According to LDA, Cs substituting for Ba in BaMgAg2In (space group I-4m2) (1 in 5) (remark: doubtful: it includes the strain energy of another functional's geometry) has a substitution energy E_sub of 1.67 eV.
According to LDA, a Sb-for-Bi substitution (Sb_Bi) in rhombohedral rubidium indium bismuth hydride (RbInBiH) (space group R3m) (1 out of 8) (remark: doubtful: it includes the strain energy of another functional's geometry) has a substitution energy E_sub of -0.23 eV.
According to PET-OMAD-S (machine-learned potential), a Sn-for-Ge substitution (Sn_Ge) in tetragonal Sc4Ge2O (space group I4/mmm) (1 out of 10) has a substitution energy E_sub of 0.38 eV.
According to rev-vdW-DF2, a Mg-for-W substitution (Mg_W) in C40 tungsten disilicide (1 out of 9) (remark: doubtful: it includes the strain energy of another functional's geometry) has a substitution energy E_sub of 2.08 eV.
At the r2SCAN+SOC level, a Sc-for-Zr substitution (Sc_Zr) in hexagonal hafnium zirconium germanide (Hf3Zr2Ge3) (space group P6_3/mcm) (1 out of 8) (remark: doubtful: it includes the strain energy of another functional's geometry) shows a substitution energy E_sub of -0.04 eV.
At the HSE06 level, a Sn-for-P substitution (Sn_P) (site 2 of 2) in monoclinic CsSiP2O7F (space group P2_1) (1 out of 8) shows a substitution energy E_sub of 6.85 eV.
According to HSE06, a Pb-for-Ir substitution (Pb_Ir) in A15 Nb3Ir (1 out of 8) (remark: doubtful: it includes the strain energy of another functional's geometry) has a substitution energy E_sub of 3.15 eV.
At the HSE06 level, a Se-for-O substitution (Se_O) (next to 1 Ge and 1 Si) in monoclinic GeSiN2O (space group Pc) (1 out of 8) (remark: doubtful: two programs disagree under PBEsol) shows a substitution energy E_sub of 5.10 eV.
At the LDA level, a Ru-for-Ge substitution (Ru_Ge) in tetragonal germania (1 out of 8) (remark: doubtful: it includes the strain energy of another functional's geometry) shows a substitution energy E_sub of 2.47 eV.
At the PBEsol level, Zr substituting for La in LaRuFeP2 (space group I-4m2) (1 in 5) shows a substitution energy E_sub of 1.25 eV.
At the PET-OMat-S (machine-learned potential) level, Sb substituting for Se (site 2 of 5) in Cd4Zn2Se5Te (space group P3m1) (1 in 15) shows a substitution energy E_sub of 2.01 eV.
At the vdW-DF3-opt2 level, a N-for-B substitution (N_B) in hexagonal calcium platinum boride (CaPt3B) (space group P-6m2) (1 out of 6) (remark: doubtful: it includes the strain energy of another functional's geometry) shows a substitution energy E_sub of 4.11 eV.